First-principles data

La3Sc2In2N7 [I4/mmm] by PBEsol → volume per atom 14.8 Å³/atom
SnTaHfTe6 [#156] by LDA → calculated VBM–CBM gap 0.00 eV
Zn2Pb3S3Se2 [R-3m] by AM05 (remark: doubtful: it includes the strain energy of another functional's geometry) → E_f -0.48 eV per atom
LaZn4Ga2 [Cmmm] by PET-OMat-S (machine-learned potential) → E_f -0.35 eV per atom